First-principles data

Task: estimate the r²SCAN+rVV10 result for the reaction InMe3 → InC2H6* + CH3* (InMe3 = trimethylindium) on amorphous Al2O3 with 7.2 OH per 100 Å² of surface (1.11 nm² supercell) (remark: one patch of a glass that a learned potential made; the slab has a lower form).
Answer: Bader charge of the reacting Al atom at the transition state 2.60 e, Bader charge of the reacting O atom at the transition state -1.40 e, Bader charge of the reacting In atom at the transition state 1.36 e and Bader charge of the reacting C atom at the transition state -0.48 e